1. orthorhombic NaAuS (Ccce): hybrid DFT (HSE06) theoretical minimum direct energy gap 3.30 eV, theoretical band gap including spin-orbit coupling 3.11 eV, theoretical spin-orbit-corrected direct band-gap energy 3.18 eV
2. monoclinic EuTi(PO₄)₂ (C2): hybrid DFT (HSE06) theoretical minimum direct energy gap 0.19 eV
3. BaSbF6 (C2/m): hybrid DFT (HSE06) theoretical minimum direct energy gap 1.67 eV, theoretical band gap including spin-orbit coupling 1.67 eV
4. rhombohedral KAg₂SbBr₆ (R3): r2SCAN+rVV10 theoretical minimum direct energy gap 2.47 eV, theoretical band gap including spin-orbit coupling 2.33 eV
5. monoclinic AgTeO₂F (P2₁/m): hybrid DFT (HSE06) theoretical minimum direct energy gap 3.07 eV, theoretical band gap including spin-orbit coupling 3.01 eV, theoretical spin-orbit-corrected direct band-gap energy 3.01 eV
6. orthorhombic BiAlO₄ (Cmmm): hybrid DFT (HSE06) theoretical minimum direct energy gap 1.46 eV, theoretical band gap including spin-orbit coupling 1.52 eV, theoretical spin-orbit-corrected direct band-gap energy 1.52 eV
7. triclinic Cs₃SnPSe₇ (P1̄): hybrid DFT (HSE06) theoretical minimum direct energy gap 2.48 eV, theoretical band gap including spin-orbit coupling 2.42 eV, theoretical spin-orbit-corrected direct band-gap energy 2.46 eV; vs observed: band gap 2.09 eV (triclinic)
8. monoclinic K₃Y₂AcO₆ (C2/m): hybrid DFT (HSE06) theoretical minimum direct energy gap 5.17 eV, theoretical band gap including spin-orbit coupling 4.74 eV, theoretical spin-orbit-corrected direct band-gap energy 4.95 eV